DFT results

* amorphous InGaZnO4 of low density (4.75 g/cm³), O atom (bonded to 2 In, 1 Ga and 1 Zn; 2.81 Å from the defect) at interstitial H (charge -1; as H on metal; nearest metals Ga at 1.6 Å, In at 2.9 Å, Zn at 2.9 Å, In at 3.1 Å and Zn at 3.1 Å): HSE06 on r²SCAN geometries (remark: such values missed their lab check; a learned potential made the glass; the structure isn't a minimum in HSE06; usually not the lowest form at this charge; includes a lasting rearrangement of the glass; the sign means little, as η is near 1) ¹⁷O C_Q -2.88 MHz
* gas-phase reaction HfCpCl3 + cyclo[CH2SiH2CH2SiH2] → Hf(CH2SiH2CH2SiH2(cyclo[CHCHCHCHCH]))Cl3, second reactant: a molecular model of a carbosilane ring of two Si; surface modeled: a low-k organosilicate: ωB97M-V//ωB97X-D3(BJ) (remark: not checked against measurements; another of the model's groups binds in the highest saddle, which may lie too low) activation enthalpy at 298 K relative to the separated reactants on the singlet surface 211.6 kJ/mol
* porous organosilicate glass (SiCOH) with a CH3:Si ratio of 2:3 (Si27C18O45H54 model), one H2O molecule, most stable site in a single supercell, center 2.34 Å from the nearest unperturbed host atom, shortest guest–host distance d(H–O) = 1.99 Å: PBE0-D3(BJ) on r²SCAN+rVV10 geometries (remark: not checked against measurements; the glass is a bond-switching model) insertion energy (from the gas phase, negative when bound) -0.46 eV
* Si(100)-(2×1) slab with one OH at the same end of every dimer in a row and one H at the opposite end, surface O atom (bonded to H, and to Si of the adsorbate; donating an H bond to O; 0.4 Å above the adsorbate-free surface's top heavy atom) beside reacted Si2H6 (split into SiH3 (on Si) and H4OSi (with OH from the slab, with no bond to the surface)), coverage = 0.85/nm2: r²SCAN ΔSCF on r²SCAN+rVV10 geometries (remark: its lab check passed, but had no case like this; other products may be lower) O 1s XPS binding energy referred to the vacuum level of the surface before adsorption and calibrated to a single measured peak 536.40 eV
* GaPtZr (P-62c), crystal structure from r2SCAN: r2SCAN meta-GGA ballistic-limit conductance per cross-sectional area, current crossing the (0001) plane 0.316 ×10¹⁵ S/m², ballistic-limit conductance per cross-sectional area, current crossing the (10-10) plane 0.120 ×10¹⁵ S/m², ballistic-limit conductance per cross-sectional area, current crossing the (11-20) plane 0.123 ×10¹⁵ S/m², ballistic-limit conductance per cross-sectional area, current crossing the (10-11) plane 0.219 ×10¹⁵ S/m²
* gaseous MoO2(OMe)⁻, singlet, anion of: methoxodioxomolybdenum: PBE0-D3(BJ)//ωB97X-D3(BJ) electronic energy of the triplet state with respect to the singlet state 0.11 eV
* clean (111) surface of rhodium, F atom (in F5Mo; bonded to Mo, and to Rh of the surface; F-Mo 1.94 Å, F-surface Rh 2.27 Å; one of 2 alike) of the adsorbed product of the step MoF6 → MoF5* + F*, coverage = 1.01/nm2: r²SCAN ΔSCF on r²SCAN+rVV10 geometries (remark: not checked against measurements; the product may have lower forms) ΔE_B(F 1s) relative to Mo-bonded F in MoF6 gas with the surface's pre-adsorption work function added -4.23 eV, initial-state contribution to the F 1s core-level shift relative to F bonded to Mo in gas-phase MoF6, with the work function of the adsorbate-free surface added -1.41 eV, screening term in ΔE_B(F 1s) relative to Mo-bound F in MoF6(g), with the adsorbate-free work function φ added to the Fermi-referenced E_B -2.82 eV
* NiSi (Pnma), at stoichiometry: PBEsol + transition-state theory with r²SCAN vibrations (remark: the same calculation in r2SCAN missed its lab check on diffusion in compounds; a lower path may exist) activation energy for net-transport (non-tracer) diffusion of Si along the c axis at 300 °C 3.18 eV, base-10 logarithm of the net-transport diffusion coefficient of silicon along [001], as distinct from its tracer value, in cm²/s at 100 °C -43.9, base-10 logarithm of the net-transport diffusion coefficient of silicon along [001], as distinct from its tracer value, in cm²/s at 300 °C -29.0, base-10 logarithm of the net-transport diffusion coefficient of silicon along [001], as distinct from its tracer value, in cm²/s at 400 °C -24.8
* a bilayer of α-In2Se3 (fourfold side down) on α-In2Se3 (fourfold side up) midway between AcBbA BcCaB and AcBbA CaAbC stacking, under a vertical pressure of 2 GPa, sites lettered from the bottom, anions in capitals: DFT-LDA (remark: not checked against measurements; a layer's own planes slip at some shifts, so it may keep its form only by symmetry) energy (enthalpy) relative to AcBbA BcCaB stacking 46.29 meV per unit cell, vertical distance between the nearest atomic planes of adjacent layers 2.770 Å
* single Co atom adsorbed on monolayer 1T-HfS2, non-reacted adsorption configuration: DFT (PBEsol) (remark: the same calculation in r2SCAN+rVV10 missed its lab check) energy gain on adsorption of an isolated atom, E(slab) + E(free atom) − E(adatom/slab) 4.85 eV
* (0001) face of bare cobalt, ordered monolayer of the alkyne C10H18 (R-C≡CH → RCC* + ½ H2, R = octyl), 4.76 × 10¹⁴ molecules/cm², 1 per cell: rev-vdW-DF2 gauche defect count of the molecular tails 0 per cell, mean number of adsorbate–substrate bonds 6 per molecule, mean d(C_mol–Co_surf) 1.99 Å
* wurtzite AlN with Be on 8.33% of the cation sites and Zr on 8.33% of the cation sites, stress-free, one quasi-random Al40Be4Zr4N48 cell: HSE06 hybrid DFT (remark: this method missed its lab check) calculated VBM–CBM gap (counting any defect levels) 3.90 eV
* gaseous GaMe(hfac), name: (hexafluoroacetylacetonato)(methyl)gallium: ωB97M-V//ωB97X-D3(BJ) (remark: a ground state's spin is unsure) energy of the optimised anion relative to the vertically formed anion -0.81 eV
* MgO (Fm-3m), C on Mg's site, charge +2, C relaxed off the site, no free-carrier scattering: PBEsol (partly with r²SCAN force constants) + T-matrix and Boltzmann transport (remark: the same calculation in r2SCAN missed its lab check on dopants that give free carriers; the defect's scattering is probably a little low) lattice contribution to the thermal conductivity at 300 K with 1 × 10¹⁷ defects per cm³ 54.2 W m⁻¹ K⁻¹, 300 K lattice thermal conductivity at a defect density of 1E18 cm-3 53.9 W m⁻¹ K⁻¹, 300 K lattice thermal conductivity at a defect density of 1E19 cm-3 50.8 W m⁻¹ K⁻¹, lattice thermal conductivity at 300 K for a defect concentration of 1 × 10²⁰ cm⁻³ 35.4 W m⁻¹ K⁻¹, κ_lat(300 K) at a defect concentration of 1×10²¹ cm⁻³ 15.0 W m⁻¹ K⁻¹
* Al3O3N in non-crystalline form, one H2 molecule, at rest in the deepest energy well of a single cell, centered 2.21 Å from the closest atom of the undisturbed matrix, with a closest contact of 2.04 Å between H and O: r²SCAN+rVV10 (remark: a learned potential made the glass; for the intact gas, which may also react with the glass) Bader charge q_mol of the molecule -0.04 e, bond distance within the molecule 0.747 Å, max. glass-atom displacement 0.10 Å, ΔE_strain of the amorphous host 0.07 eV
* zinc-blende Si0.5Ge0.5, silicon interstitial, an ordered alloy, charge -1, spin 1/2, about C1 symmetry, nucleus: Si with 4 Ge at 2.40 to 2.41 Å, 2.96 Å from the atom with the most spin, mean of 2 alike: HSE06 hybrid DFT (remark: the state is in doubt; probably depends on the cell's size; the isotropic part lacks core polarization) ²⁹Si isotropic hyperfine coupling constant -98.2 MHz, anisotropic HF interaction constant b for ²⁹Si (defined by A∥ = a + 2b) -2.30 MHz